Calculated properties

orthorhombic Fe₂ZrO₃F₄ in Pmna by DFT-PBE => formation energy -2.29 eV per atom
CaYbH4 in P21/m by DFT-r2SCAN => formation energy -0.69 eV per atom
Rb2TlCrSe3 in Ama2 by DFT-PBE => largest atomic moment 2.72 μB, magnetisation 0.00 T, lead of parallel spins over the best other order -43 meV per magnetic atom
cubic MgCoNiGa in F4̄3m, spin polarisation off by DFT-r2SCAN => density 7.16 g/cm³, cohesive energy 3.63 eV/atom, states at Fermi level 0.54 per eV per atom